Simulation summary

r²SCAN run on MgNiInTaO6 (space group R3) finished: formation energy = -2.38 eV per atom
r²SCAN run on Hf3AlC2 (space group R-3m) finished: modulus of rigidity (G) = 132 GPa, Young's modulus of elasticity = 313 GPa
r²SCAN+rVV10 run on CuScS2 (space group P3m1), (01-12) surface finished: surface energy σ = 0.72 J/m^2
r²SCAN run on rubidium tantalum antimonide RbTaSb2 (space group C2/c) finished: incompressibility = 16 GPa